When N on O's site in HfO2 (Pca21) (on the O site with 3 Hf neighbours at a mean 2.10 Å, net spin 1 μB at charge 0 and 0 μB at charge -1, in a metastable form at charge -1) is calculated with DFT-r2SCAN (remark: such energies were too low in their lab check), the vertical emission energy if radiative (electron capture at charge 0) is 2.21 eV, the vertical photoionization energy (electron release from charge -1) is 4.44 eV, the vertical emission energy if radiative (hole capture at charge -1) is 0.50 eV and the vertical photoionization energy (hole release from charge 0) is 2.73 eV.
When a Cl-on-C substitution next to the F interstitial in 4H-silicon carbide (P63mc) (on the hexagonal site of C, net spin 1 μB at charge +1 and 0 μB at charge 0) is calculated with DFT-r2SCAN (remark: depends on the cell's size; such energies were too low in their lab check), the vertical emission energy if radiative (electron capture at charge +1) is 0.28 eV, the vertical photoionization energy (electron release from charge 0) is 0.88 eV, the vertical emission energy if radiative (hole capture at charge 0) is 1.73 eV and the vertical photoionization energy (hole release from charge +1) is 2.33 eV.
When C on Si's site next to interstitial Fe in diamond cubic Si (Fd-3m) (net spin 3 μB at charge +1 and 2 μB at charge 0, in a metastable form at charge 0) is calculated with DD-r2SCAN (remark: the pair isn't bound at some charges; such values missed their lab check), the vertical emission energy if radiative (electron capture at charge +1) is 0.20 eV, the vertical photoionization energy (electron release from charge 0) is 0.43 eV, the vertical emission energy if radiative (hole capture at charge 0) is 0.72 eV and the vertical photoionization energy (hole release from charge +1) is 0.95 eV.
When W on Al's site in wurtzite AlN (P63mc) (net spin 1 μB at charge +2 and 2 μB at charge +1) is calculated with DFT-r2SCAN (remark: such energies were too low in their lab check), the vertical emission energy if radiative (electron capture at charge +2) is 2.38 eV, the vertical photoionization energy (electron release from charge +1) is 3.88 eV, the vertical emission energy if radiative (hole capture at charge +1) is 1.03 eV and the vertical photoionization energy (hole release from charge +2) is 2.52 eV.